First-principles data

crystal & symmetry & case & functional & mean density of states in a window of roughly ±0.4 eV centred on E$_F$ [states/eV per atom] & spin polarization near the Fermi level [%] & highest spin moment of any atom [μB] \\
\hline
VTi$_2$Pt$_2$S$_{10}$ & P$\bar{3}$m1, no. 164 & - & rev-vdW-DF2 & 0.344 & 33.04 & 1.090 \\
Cr$_3$NbHf$_2$N$_6$ & P3m1, no. 156 & at a pressure of 5 GPa & r2SCAN & 0.234 & -21.55 & 2.486 \\